Computed values

HSE06+D3 gives Al2SeSBrCl (Pm) (1 + 1 superlattice) a mean distance from Cl to its nearest neighbour of 2.077 Å and a mean distance from Br to its nearest neighbour of 2.231 Å.